Simulation summary

Compound, Space group, Case, Theory, Remark, Result
hydroxylated (-111) surface of monoclinic HfO2 with 2.3 terminal OH/nm² and 2.3 bridging OH/nm², -, "band of the symmetric C-H stretch of CH3 bonded to C (mixed with the symmetric C-H stretch of CH2 bonded to two C; one mode per cell) at the reacting site after the step O-H* + Si(nPr)Cl3 → O-Si(nPr)Cl2* + HCl, 1.3 nm² cell", r2SCAN+rVV10, the product may have lower forms, mean length of the stretching bonds 1.094 Å; Cartesian force constant between the bond's two atoms (along the bond) 29.6 eV/Å²; share of the named motion in the band 76 %
carbon substituting for oxygen together with added hydrogen near the amorphous SiO2/amorphous InGaZnO4 interface, -, 6.4 Å into the amorphous InGaZnO4 from interface 2, HSE06, one site in one model; includes a wider rearrangement of the stack; an unsure charge correction; not checked against measurements, binding energy (positive if bound) relative to a free H atom (charge +5 before and after) 5.28 eV; binding energy (positive if bound) relative to a free H atom (Fermi level at the CBM of amorphous InGaZnO4) 3.21 eV
BAs (F-43m) with 3.12% of the As atoms replaced by S (1.1×10²¹ cm⁻³), -, "periodic array of neutral dopants, at the undoped r2SCAN lattice, no spin-orbit coupling", LAK on r2SCAN geometries, not checked against measurements, number of free electrons per dopant 1
amorphous In-Ga-Zn oxide (In:Ga:Zn = 4:1:1), -, "O atom (bonded to 3 In; 2.85 Å from the defect) at an O vacancy holding one H (charge -1; as H on metal; the missing O was bonded to 4 In; nearest metals In at 1.6 Å, In at 2.0 Å, In at 2.3 Å, In at 2.7 Å and In at 3.8 Å)", r²SCAN, "such values missed their lab check; a learned potential made the glass; it may ionize in a larger cell; metals trap two of the electrons, and in HSE06 such forms are almost never as stable as charge +1", quadrupole coupling C_Q of ¹⁷O 4.57 MHz; field-gradient asymmetry η 0.57
B_C + H near the 4H-SiC/SiO2 interface (polar faces), -, "6.4 Å into the 4H-SiC from interface 1, the Si face, (0001), of 4H-SiC against SiO2", HSE06, one site in one model, net spin moment (charge state 0) 0.00 μB
4H-carborundum, -, "complex of carbon-site chlorine and silicon-site vanadium, on the quasi-cubic site of C and the quasi-cubic site of Si, net spin 2 μB at charge +2 and 3 μB at charge +1", HSE06, the spin is unsure, transition level above valence band (+2/+1) 2.24 eV; transition level below conduction band (+2/+1) 0.90 eV
non-crystalline In–Ga–Zn oxide with [In]:[Ga]:[Zn] = 3:1:1, -, "Zn atom (neighbours O at 1.89, 1.95 and 1.99 Å; H at 1.76 Å; nearest metal Zn at 2.77 Å; 1.76 Å from the defect) at an O vacancy with one H 3.6 Å away (charge -1; as H on metal; the missing O was bonded to 2 In and 1 Zn; the metals nearest to the vacant site are In at 1.6 Å, In at 2.1 Å, In at 2.2 Å, Zn at 2.6 Å and Zn at 3.1 Å)", r2SCAN ΔSCF, "not checked against measurements; a learned potential made the glass; it may ionize in a larger cell; metals trap two of the electrons, and in HSE06 such forms are almost never as stable as charge +1; without the cell's charged background, about 0.2 eV higher per unit of positive charge", core-level Zn 2p binding-energy shift (relative to its element's mean in the defect-free film) 0.86 eV
gas-phase dissociative electron attachment e⁻ + Ti(OMe)4(AsH3) → Ti(OMe)3(AsH3) + OCH3⁻, -, -, r2SCAN-D4//ωB97X-D3(BJ), not checked against measurements, thermochemical threshold energy at 0 K 2.80 eV
aqueous cleavage of the Si-N bond of Si(OPO(OH)2)(OH)2-NHSiH3 (a cluster model of nitride in phosphoric acid) by OH⁻ with N(CH3)4⁺, -, "3 further explicit waters, etchant at 1 mol/L, its parts already together, associative path", ωB97M-V/C-PCM//B3LYP-D4, this method missed its lab check; the change with temperature is unreliable; ωB97M-V's Si-N barriers are far below those from measured etch rates, "log10 of the Eyring rate per bond in s⁻¹ (80 °C, 1 mol/L of preassociated etchant) 0.9"
"aqueous conversion of [Mn(C2H7NO)(OH)(H2O)3]⁺ (octahedral, sextet, ligand bound by 1 alcohol OH and 1 amine N, protonated at coordinated alcohol O) to [Mn(C2H7NO)(OH)(H2O)2]⁺ (trigonal bipyramidal, sextet, ligand bound by 1 alcohol OH and 1 amine N, protonated at coordinated alcohol O)", -, "balanced by liquid water; ligand, in any protonation state: ethanolamine", LC-ωPBE-D3(BJ)/SMD//B3LYP-D4 with no outer waters, not checked against measurements, standard Gibbs energy change at 25 °C -6.6 kJ/mol
amorphous InGaZnO4 with 6.9 OH per nm², -, "band of the O-H stretch of hydrogen-bonded OH bonded to Al, Ga and In (one mode per cell) at the reacting site after the step O-H* + O-AlMe2* → (O)2AlMe* + CH4 (earlier: AlMe3 monomer binds at O-H and loses Me as CH4), 1.2 nm² cell", PBEsol, "not checked against measurements; one small patch, and a learned potential made the glass; another conformer than in r2SCAN+rVV10; the product may have lower forms; rough, from few k-points", "infrared intensity (per cell, summed over both in-plane directions) 3100 km/mol"
Sn_Ti-doped TiO2 anatase (I41/amd) at 6.25% Ti-site occupancy (1.8×10^21 cm^-3), -, "periodic array of neutral dopants, at the undoped r2SCAN lattice, no spin-orbit coupling", HSE06 on r2SCAN geometries, not checked against measurements, "band velocity relative to the undoped band's (corrected for the array's band folding, conduction band, at the level that one electron per dopant would reach) 1.01; spectral weight kept by the unfolded band (conduction band, at the level that one electron per dopant would reach) 87 %; share of the band on Sn (conduction band, at the level that one electron per dopant would reach) 0.0 %; share of the band on the replaced atom before doping (conduction band, at the level that one electron per dopant would reach) 6.0 %"
missing O atom near the interface of amorphous La2O3 with amorphous SiO2, -, "1.8 Å into the amorphous La2O3 from interface 1, at a site bonded to 4 La", HSE06, one site in one model; the defect moves or rebonds away from this site, "net spin moment (charge state +2) 0.00 μB; shortest distance across the vacancy, La-La (charge state +2) 3.70 Å"
interstitial Sn in organosilicate glass (SiCOH) where methyl groups number one-third of the Si atoms, -, "charge +1, Fermi level at mid-gap, mean over cells' lowest sites", HSE06 on r2SCAN geometries, not checked against measurements; the glass is a bond-switching model, solution energy (against a free Sn atom) -0.70 eV
interstitial H in amorphous In-W-Zn oxide (In:W:Zn = 3:1:2), -, 155-atom sample no. 5, r²SCAN, a learned potential made the glass; not checked against measurements, "mean energy over all O sites, relative to the most stable form found (charge +1) 0.85 eV; standard deviation of the energy over all O sites (charge +1) 0.37 eV"
"Ge(100)-(2×1), with one H on each dimer atom", -, "etch step (*Ge)2(*GeH)Ge• + CHF3(g) → (*Ge)2(*GeH)GeF + CHF2(g) (the dangling bond taking F from CHF3), 1.28 nm² cell", RPBE//r2SCAN+rVV10, r2SCAN+rVV10 missed its lab check on barriers; semilocal DFT tends to lower or remove radicals' barriers, "activation barrier (from the adsorbed state) 1.15 eV; transition-state energy (relative to the separated reactants) 1.30 eV; reverse barrier (from the adsorbed products) 0.53 eV; overall barrier (largest rise from any state to a later one, desorption included) 1.30 eV"
uncovered rutile TiO2(110), -, "reaction N2H4 → NHNH2* + H* (dissociative adsorption), 1.15 nm² cell", r2SCAN+rVV10, this method missed its lab check on barriers; sensitive to the slab's thickness, activation barrier (from the adsorbed state) 0.61 eV; transition-state energy (relative to the separated reactants) -1.37 eV; reverse barrier 0.12 eV
antipolar orthorhombic (Pbca) HfO2 with Si on 6.25% of the cation sites and Ce on 6.25% of the cation sites, -, "stress-free, one quasi-random Hf28Si2Ce2O64 cell", PBEsol, not checked against measurements, energy relative to the polar Pca21 phase 13.8 meV per formula unit
"diamond(001)-2×1, clean", -, "neutral Al atom on C's site, 1.01 nm² cell", r2SCAN+rVV10, its electronic state is in doubt, Bader charge of the Al atom (in the sixth atomic layer) 2.41 e; Bader charge of the Al atom (in the ninth atomic layer) 2.41 e
gaseous MoCl4I, -, name: tetrachloroiodomolybdenum, G0W0@ωB97X-D3(BJ)//ωB97X-D3(BJ), not checked against measurements, "binding energy of occupied level 7 (counted from the highest, with levels of like energy grouped) 12.4 eV; binding energy of occupied level 8 (counted from the highest, with levels of like energy grouped) 12.6 eV; binding energy of occupied level 9 (counted from the highest, with levels of like energy grouped) 12.9 eV; binding energy of occupied level 10 (counted from the highest, with levels of like energy grouped) 13.3 eV; binding energy of occupied level 11 (counted from the highest, with levels of like energy grouped) 13.9 eV; binding energy of occupied level 12 (counted from the highest, with levels of like energy grouped) 14.1 eV"
O vacancy with 2 N in place of 2 O beside it near the interface of amorphous Al2O3 on β-Ga2O3(-201), -, 1.1 Å into the amorphous Al2O3 from interface 1, HSE06, one site in one model, "net spin moment (charge state -1) 1 μB; largest Hirshfeld spin of one atom, on Al (charge state -1) 0.35 μB"
trinickel aluminide, #221, "randomly distributed Al vacancies, 12.0 per 100 lattice sites, or 48% of the Al sites, begun with parallel moments", LDA on PBEsol geometries, "any ferromagnetism of this host is weak, and may not be real; the lattice partly rebuilt itself on relaxing; a cell changed shape, which a film might not allow", mean size of an atom's magnetic moment 0.23 μB; largest size of an atom's magnetic moment 0.65 μB
β-Si3N4(0001) with 6.0 NH2 and 6.0 NH per nm², -, "etch step (*N)SiF3 + SF4(g) → *N(SF3) + SiF4(g) (SF4 breaking the last Si-N back bond; once the site has reacted with 2 HF; the site also has a dative bond), 1.50 nm² cell", RPBE//r2SCAN+rVV10, r2SCAN+rVV10 missed its lab check on barriers; a higher saddle may lie on the way; other bonds change too; the reference surface relaxed to a lower form; the saddle covers only a later part of the step, activation barrier (from the adsorbed state) 2.12 eV; transition-state energy (relative to the separated reactants) 2.13 eV
HfSiO4, I41/amd, "F on O's site next to P on Si's site, charge +1, spin 1/2, about Cs symmetry, nucleus: O with 1 Si at 1.64 Å and 2 Hf at 2.13 to 2.28 Å, 2.78 Å from the atom with the most spin, mean of 2 alike", DD-PBE0 on HSE06 geometries, this charge is never the stable one, isotropic ¹⁷O hyperfine coupling a -22.3 MHz; axial ¹⁷O hyperfine coupling b (A∥ = a + 2b) -8.19 MHz; quadrupole coupling eQVzz/h of ¹⁷O -2.73 MHz; net spin on the atom (in its Voronoi cell) 0.053 electrons